At the r2SCAN level, SrNiCu2Ga4 (10-10) (R-3m) (5.9 Å thin film) shows an electronic DOS in a window of about ±0.2 eV centered on the Fermi energy of 0.367 states/eV per atom. According to LDA, AuZn2Ga (110) (P4/mmm) (7.4 Å thin film) (remark: doubtful) has an electronic DOS in a window of about ±0.2 eV centered on the Fermi energy of 0.279 states/eV per atom. At the r²SCAN+rVV10 level, the (100) surface of LaRhNiP2 (P4/nmm) (10.2 Å film) shows an electronic DOS in a window of about ±0.2 eV centered on the Fermi energy of 0.423 states/eV per atom. At the HSE06 level, ZrCu2Ga (10-10) (P6_3/mmc) (10.8 Å thin film) shows an electronic DOS in a window of about ±0.2 eV centered on the Fermi energy of 0.310 states/eV per atom. At the r²SCAN+SOC level, InAu2Sb (P4/mmm) shows an electronic DOS in a window of about ±0.2 eV centered on the Fermi energy of 0.381 states/eV per atom and an average band velocity magnitude at EF of 10.63 10⁵ m/s. At the BEEF-vdW level, TiRh5Zn2 (I4/mmm) shows an electronic DOS in a window of about ±0.2 eV centered on the Fermi energy of 0.563 states/eV per atom. At the HISS level, Ru2Co (P-3m1) shows an electronic DOS in a window of about ±0.2 eV centered on the Fermi energy of 0.402 states/eV per atom, a spin polarisation of the electronic states near the Fermi level of 2.80 % and a max. atomic spin moment ms of 2.002 μB. According to N12, the (311) surface of PtIn2 (Fm-3m) (7.7 Å film) has an electronic DOS in a window of about ±0.2 eV centered on the Fermi energy of 0.510 states/eV per atom.